Calculated properties

amorphous Al2O3 with 7.2 OH per nm², surface Al atom (bonded to 4 O, and to Si of the adsorbate; 1.6 Å below the adsorbate-free surface's top heavy atom) beside reacted SiCl2 (turned into Cl2HOSi (with OH from the slab, on Al)), coverage 0.90 per nm²
functional: HSE06 ΔSCF on r2SCAN+rVV10 geometries
remark: its lab check passed, but had no case like this; one small patch, and a learned potential made the glass; the surface is metastable, as it has a lower form; other products may be lower
Al 2p3/2 chemical shift referenced to the substrate's own Al 2p3/2 line: -0.22 eV